rSCAN predicts that a neutral tungsten vacancy (next to 2 Ge and 8 Si) in Ge1 Mo2 Si7 W2 (#8) (36-atom supercell, elemental reference states) (remark: doubtful: it includes the strain energy of another functional's geometry) has a formation energy of 3.0 eV.

SG4 gives neutral antisite palladium on the silver sublattice in Ag1 Cu4 Pd1 Sn2 (#6) (32-atom supercell, elemental reference states) (remark: doubtful: it includes the strain energy of another functional's geometry) a formation energy of -0.8 eV.

TM gives a neutral tin vacancy in Ag5 In1 Sn1 (#123) (28-atom supercell, elemental reference states) (remark: doubtful: it includes the strain energy of another functional's geometry) a formation energy of 1.7 eV.

r2SCAN+D3(BJ)-ATM gives a neutral gallium vacancy (site 3 of 4) in Al2 As7 Ga4 In1 (#160) (42-atom supercell, elemental reference states) (remark: doubtful: it includes the strain energy of another functional's geometry) a formation energy of 3.9 eV.

rVV10 gives a neutral tellurium vacancy (next to 3 Co and 2 Nb) in Co2 Nb1 Te3 (#11) (24-atom supercell, elemental reference states) a formation energy of 2.3 eV.

HSE06 gives a neutral Al-on-Zn antisite (next to 3 Al and 6 Mg) in MgZnAl (P31m) (27-atom cell, from the pure elements) (remark: doubtful: it includes the strain energy of another functional's geometry) a formation energy of 0.2 eV.

PBEsol gives neutral antisite silver on the chlorine sublattice (site 2 of 2) in Ag2 Cl6 Pb1 Sn1 (#146) (30-atom supercell, elemental reference states) a formation energy of 2.9 eV.

r2SCAN gives a neutral zinc vacancy in Mg1 Se1 Te1 Zn1 (#160) (28-atom supercell, elemental reference states) a formation energy of 3.1 eV.

HSE06 predicts that neutral antisite zirconium on the titanium sublattice in Mg1 Ti1 Zr2 (#123) (36-atom supercell, elemental reference states) (remark: doubtful: it includes the strain energy of another functional's geometry) has a formation energy of 0.3 eV.

optB88-vdW predicts that a neutral Si vacancy (site 1 of 3) in SnGe12Si3 (Pm) (32-atom cell, from the pure elements) has a formation energy of 1.9 eV.

r2SCAN+rVV10 predicts that neutral antisite copper on the nickel sublattice (next to 1 Cu and 11 Ni) in Cu1 Ni8 (#139) (nickel-rich, 27 atoms/cell) (remark: doubtful: it includes the strain energy of another functional's geometry) has a formation energy of -0.1 eV.

r2SCAN gives neutral oxygen at an interstitial site in Al1 Nb1 Pd14 (#123) (32-atom supercell, elemental reference states) a formation energy of -0.3 eV.

r2SCAN predicts that a neutral Zr-on-Sc antisite in Sc2Hf2Zr (R-3m) (35-atom cell, from the pure elements) has a formation energy of -0.1 eV.

SevenNet-0 (machine-learned potential) predicts that a neutral indium vacancy (next to 2 As and 2 P) in As1 In3 P1 Sb1 (#115) (24-atom supercell, elemental reference states) has a formation energy of 2.6 eV.

PBEsol gives a neutral arsenic vacancy in As1 In4 P1 Sb2 (#121) (32-atom supercell, elemental reference states) (remark: doubtful) a formation energy of 2.0 eV.

LDA gives neutral fluorine at an interstitial site in Cd1 Mg3 Se6 Zn2 (#8) (36-atom supercell, elemental reference states) (remark: doubtful: it includes the strain energy of another functional's geometry) a formation energy of -2.9 eV.

optB86b-vdW predicts that neutral antisite gallium on the arsenic sublattice (site 1 of 2) in As3 Ga5 Sb2 (#119) (30-atom supercell, elemental reference states) (remark: doubtful: it includes the strain energy of another functional's geometry) has a formation energy of 1.6 eV.

r2SCAN+D3(BJ) gives neutral interstitial gallium in As3 Ga5 N2 (#5) (30-atom supercell, elemental reference states) (remark: doubtful: it includes the strain energy of another functional's geometry) a formation energy of 3.3 eV.

PBEsol gives a neutral aluminum vacancy in Al1 F5 K1 Rb1 (#47) (32-atom supercell, elemental reference states) a formation energy of 16.9 eV.

PET-OMAD-S (machine-learned potential) predicts that a neutral titanium vacancy (15-fold site) in Pt3 Ti5 (#193) (titanium-rich, 32 atoms/cell) has a formation energy of 3.0 eV.

HSE06 predicts that a neutral lanthanum vacancy in Fe1 La2 Li1 O6 (#148) (40-atom supercell, elemental reference states) (remark: not the ground state; doubtful: it includes the strain energy of another functional's geometry) has a formation energy of 13.9 eV.

LDA gives a neutral Ag interstitial in CaAgZnSi2 (I-4m2) (25-atom cell, from the pure elements) (remark: doubtful: it includes the strain energy of another functional's geometry) a formation energy of 1.9 eV.

r2SCAN gives a neutral arsenic vacancy (next to 1 Al and 3 In) in Al1 As3 In2 (#4) (48-atom supercell, elemental reference states) a formation energy of 3.2 eV.

PBEsol predicts that a neutral platinum vacancy in Al3 Pt1 Ti2 (#65) (36-atom supercell, elemental reference states) has a formation energy of 3.7 eV.

r2SCAN predicts that a neutral Ir vacancy in LaIr3Zn2 (P6/mmm) (36-atom cell, from the pure elements) has a formation energy of 1.2 eV.

HSE06 predicts that neutral antisite scandium on the hafnium sublattice in Hf1 Mg1 Sc2 (#166) (36-atom supercell, elemental reference states) (remark: doubtful: it includes the strain energy of another functional's geometry) has a formation energy of -0.1 eV.

MACE-MPA-0 (machine-learned potential) gives neutral boron at an interstitial site in K2 O6 Ru1 Ti1 (#225) (40-atom supercell, elemental reference states) a formation energy of -3.7 eV.

HSE06 gives a neutral zinc vacancy (next to 1 Hf, 1 Ni and 12 Zn) in Hf1 Ni1 Zn11 (#2) (26-atom supercell, elemental reference states) (remark: doubtful: it includes the strain energy of another functional's geometry) a formation energy of 1.2 eV.

PET-OMAD-S (machine-learned potential) gives a neutral germanium vacancy (site 4 of 13) in Ge13 Sn3 (#8) (germanium-rich, 48 atoms/cell) a formation energy of -0.5 eV.

PBEsol predicts that a neutral Na vacancy in NaCaCoH6 (F-43m) (36-atom cell, from the pure elements) has a formation energy of 3.4 eV.

optB88-vdW predicts that a neutral rhodium vacancy (site 3 of 3) in Rh4 Sb3 Sr2 Y1 (#115) (30-atom supercell, elemental reference states) (remark: doubtful: it includes the strain energy of another functional's geometry) has a formation energy of 0.5 eV.

optB88-vdW gives a neutral tantalum vacancy (next to 4 Mo and 10 Ta) in Mo1 Ta3 (#129) (tantalum-rich, 32 atoms/cell) (remark: doubtful: it includes the strain energy of another functional's geometry) a formation energy of 3.8 eV.